Computed values

| Compound | Space group | Method | Remark | Mixing energy relative to GeO2 and WO2 in the P42/mnm structure [meV atom⁻¹] |
|---|---|---|---|---|
| WGeO4 | I41md | PET-OMAD-S (machine-learned potential) | doubtful: the cell and its end members may not have kept one structure | 109.8 |